We ran HSE06 hybrid DFT on MnCrVO₄ (Imma) and found that its largest sphere-integrated Mn moment magnitude is 4.05 μ_B, its largest sphere-integrated Cr moment magnitude is 2.47 μ_B and its largest sphere-integrated V moment magnitude is 1.54 μ_B.
We ran r2SCAN meta-GGA on CaNi₂RhGa₄ (R3̄m) and found that its Vzz at the Ca nucleus is 0.42 ×10²¹ V/m², its ηQ(Ca) is 0.00, its magnitude of CQ(Ca) is 0.413 MHz, its Ca NQR frequency ν_NQR (highest line) is 0.089 MHz, its Vzz at the Ni nucleus is -0.74 ×10²¹ V/m² and its ηQ(Ni) is 0.00.
We ran r2SCAN+rVV10 on AgSbTe (C2/m) and found that its interband contribution to ε2 at 0.5 eV is 20, its interband contribution to ε2 at 0.75 eV is 16, its interband contribution to ε2 at 1 eV is 12, its interband contribution to ε2 at 1.25 eV is 12, its interband contribution to ε2 at 1.5 eV is 14 and its interband contribution to ε2 at 2 eV is 21.
When Mg₅In₅Ga₂ (C2/m) is calculated with r2SCAN meta-GGA, the interband contribution to ε2 at 3 eV is 6.2 and the interband contribution to ε2 at 5 eV is 1.2.
When Cs₂SnPoSe₂ (C2/m) is calculated with r2SCAN+rVV10, the calculated E_gap is 1.40 eV.
When Na₅V₂N₅ (C2/m) is calculated with r2SCAN shifted to the HSE06 gap, the index of refraction along a at a wavelength of 589 nm is 2.38, the refractive index at 589 nm for light polarized along b is 2.73 and the RI (λ = 589 nm, ⊥ ab plane) is 2.85.
We ran r2SCAN+U on LaCuNb2O7Cl (P4/mmm) and found that its Nb 4d PDOS per atom integrated over occupied states is 2.5, its VBM-referenced center of mass of the occupied Nb 4d partial DOS is -4.30 eV, its O 2p PDOS per atom integrated over occupied states is 4.8, its VBM-referenced center of mass of the occupied O 2p partial DOS is -2.83 eV, its Cl 3p PDOS per atom integrated over occupied states is 5.6 and its VBM-referenced center of mass of the occupied Cl 3p partial DOS is -1.11 eV.
We ran r2SCAN meta-GGA on V₄SnSiC₂ (P6̄m2) and found that its mean imaginary dielectric constant ε₂ due to interband transitions at wavelengths of 800 to 2500 nm is 41.